Crystal, Space group, Theory, Remark, Ionization energy (G0W0) [eV], "EA (G0W0, most stable surface) [eV]"
TlBiO3(100) slab, Pna21, band alignment in G0W0 (on r²SCAN's bands), about 0.6 eV less on a face of like energy, 6.90, 4.57
scandium sesquichloride(001) slab, C2/m, band alignment in G0W0 (on r²SCAN's bands), about 0.9 eV less on a face of like energy, 5.15, 3.87